With r²SCAN+rVV10, we obtain for RbAgZrBr6 (P-31c) an electron effective mass in the ab plane of 2.4 mₑ and a conduction-band effective mass along c of 9.4 mₑ. With r²SCAN+U+rVV10, we obtain for Pb3MnCl8 (C222) a conduction-band effective mass along c of 0.31 mₑ, a me* along a of 0.38 mₑ and an effective mass of electrons along the crystallographic b axis of 2.2 mₑ. Calculations on T′-Eu2CuO4 with r2SCAN meta-GGA yield an electron effective mass in the ab plane of 0.60 mₑ. Calculations on CaHCl2 (C2/m) with r²SCAN+rVV10 yield an electron effective mass in a direction tilted 13 degrees from the c axis of 0.84 mₑ, an effective mass of electrons along the crystallographic b axis of 1.3 mₑ and an effective mass of conduction electrons along a direction inclined 13° to the reciprocal lattice vector a* of 3.1 mₑ. Calculations on SiBr2F10 (P2_1/c) with r²SCAN+rVV10 yield a conduction-band effective mass along c of 2.3 mₑ, an effective mass of electrons along the crystallographic b axis of 2.6 mₑ and a me* (⊥ bc) of 3.1 mₑ. Calculations on NaTlBe2F6 (C2/c) with r2SCAN meta-GGA yield an electron effective mass in a direction tilted 4 degrees from the c axis of 0.73 mₑ, an effective mass of electrons along the crystallographic b axis of 0.85 mₑ and an effective mass of conduction electrons along a direction inclined 4° to the reciprocal lattice vector a* of 0.91 mₑ. Calculations on C5H8CuO5 (P2_1/c) with r²SCAN+rVV10 yield a conduction-band effective mass along c of 10 mₑ and an effective mass of electrons along the crystallographic b axis of 17 mₑ. Calculations on Cs3AcBi2Se6 (C2/m) with r²SCAN+rVV10 yield an effective electron mass at 9° to the a direction of 0.45 mₑ, an effective mass of electrons along the crystallographic b axis of 0.59 mₑ and a me* (9° from c*) of 2.8 mₑ.